Simulation summary

According to r2SCAN+U, a random solid solution of YTiₓFe₁₋ₓO₃ (x = 0.5) in Pnma has a ΔEf of -3.29 eV/atom.
At the r2SCAN+rVV10 level, NbSeS in P-3m1 shows a net magnetisation M of the isolated layer of 0.87 μB per formula unit, a layer thickness d (between outermost atomic centres) of 3.22 Å, a monolayer strain on release from the crystal of 0.0 %, an interlayer distance in the bulk crystal of 6.26 Å and a closest interlayer contact distance of 3.49 Å.
At the r2SCAN level, B2 NiSi (110) (NiSi termination above NiSi) shows a γ_surf of 0.53 J/m².
According to r2SCAN with HSE06 band edges, a vacancy on the Ge sublattice (V(Ge)) in Ca₂Ge₇O₁₆ in P-4b2 (Wyckoff position 2d (0, 0.5, 0.5), growth conditions most favorable for the defect) (remark: further charges may be stable) has a formation energy at the VBM for charge state +2 of 1.73 eV, a formation energy at the VBM for charge state +1 of 2.71 eV, a formation energy at the VBM for charge state 0 of 4.30 eV, a formation energy at the VBM for charge state -1 of 8.04 eV, a formation energy at the VBM for charge state -2 of 10.42 eV and a formation energy at the VBM for charge state -4 of 18.19 eV.
According to r2SCAN, La₂PtCu (010) in Pmc2₁ (LaCu termination above LaPt) has a direction-averaged surface stress (tensile positive) of 0.4 N/m.
At the r2SCAN+rVV10 with HSE06 band edges level, interstitial Cd in HgCd3Se4 in P-43m (in the growth that favours it most) (remark: further charges may be stable) shows a formation energy at the VBM for charge state +2 of -0.31 eV, a formation energy at the VBM for charge state +1 of 0.72 eV and a formation energy at the VBM for charge state 0 of 1.78 eV.
According to r2SCAN with HSE06 band edges, N substituting for O (N(O)) in BaSb₂O₆ in P-31m (under the most favorable growth conditions for the defect) has a formation energy at the VBM for charge state +1 of 1.97 eV, a formation energy at the VBM for charge state 0 of 3.40 eV and a formation energy at the VBM for charge state -1 of 6.40 eV.
According to HSE06, ZnNi₄O₅ (31-2) in C2/m (ZnNi₄O₅ termination above ZnNi₄O₅, from the bulk band edges) has a CBM depth below vacuum of 1.74 eV.
At the r2SCAN with HSE06 band edges level, a vacancy on the Rb sublattice (V(Rb)) in RbBS₃ in P2₁/c (remark: further charges may be stable) shows a zero-phonon transition energy for electron capture by the q = 0 defect of 2.58 eV, a Franck–Condon shift for electron capture at charge 0 of 0.68 eV, a mean phonon energy of the q → q − 1 electron-capture transition with q = 0 of 43 meV, a lower-bound estimate of the Huang–Rhys parameter S for electron trapping in charge state 0 of 15.7, a classical electron capture barrier for charge state 0 of 1.34 eV and a PL band maximum ħω_max for radiative capture of a CBM electron in charge state 0 of 1.91 eV.
According to r2SCAN+rVV10 with HSE06 band edges, a vacancy on the Se sublattice (V(Se)) in BaAg₂SnSeS₃ in P1 (under the most favorable growth conditions for the defect) (remark: further charges may be stable) has an E_form (EF at midgap) of 1.20 eV.
According to r2SCAN, the (111) surface of MoO3 in Cmcm (ending in half a plane of O over O and O, from the bulk band edges) has an ionization potential of 8.21 eV. Experimentally, MoO3 (Pnma) has an ionisation energy of 9.5 eV.
According to r2SCAN, Cr₅S₈ (20-1) in C2/m (half a plane of Cr termination above 3 S) has a Cr magnetic moment (topmost sites, within atomic spheres) of 2.51 μB.